Ga on Al's site near the interface of amorphous Al2O3 on amorphous InGa3Zn2O8 (0.3 Å into the amorphous Al2O3 from interface 2, at a site bonded to 4 O) was studied in HISS (remark: one site in one model; shallow levels aren't counted), where its stable charge with the Fermi level at the VBM of amorphous InGa3Zn2O8 equals 2 e and its stable charge with the Fermi level at the CBM of amorphous InGa3Zn2O8 equals 0.00 e.

substitutional indium (In_Hf) near the interface in an amorphous HfO2-on-InGa3Zn2O8 stack, both layers amorphous (at a depth of 5.7 Å in amorphous HfO2 from interface 1, 7-fold coordinated by O) was studied in r2SCAN meta-GGA (remark: one site in one model; shallow levels aren't counted), where its stable charge with the Fermi level at the VBM of amorphous InGa3Zn2O8 equals 1 e and its stable charge with the Fermi level at the CBM of amorphous InGa3Zn2O8 equals -1 e.